Calculated properties

Formula & System & Theory & Remark & C$_Q$(²⁵Mg) [MHz] & Atomic spin population (Voronoi partitioning) [electrons] \\
\hline
MgO (magnesia) & vacancy-vacancy pair (VMg–VMg), charge -2, spin 1, about D2h symmetry, nucleus: Mg with 6 O at 2.01 to 2.16 Å, 2.04 Å from the atom with the most spin, mean of 4 alike & r2SCAN on HSE06 geometries & - & -2.56 & 0.000 \\
alpha-quartz silicon dioxide & magnesium-carbon pair (MgSi–CO), charge 0, spin 1, about C1 symmetry, nucleus: Mg with 4 O at 1.84 to 2.21 Å, part of the defect, 2.84 Å from the atom with the most spin & r2SCAN on HSE06 geometries & the ground state is unsure & -22.2 & 0.008 \\
4H-silicon carbide & vacancy-magnesium pair (VSi–MgSi), 4H polytype, charge +1, spin 3/2, on the quasi-cubic site of Si and the quasi-cubic site of Si, about C1 symmetry, nucleus: Mg with 4 C at 2.10 to 2.49 Å, part of the defect, 3.6 Å from the atom with the most spin & r2SCAN on HSE06 geometries & a state with opposed spins is lower; the ground state is unsure & -14.8 & 0.048 \\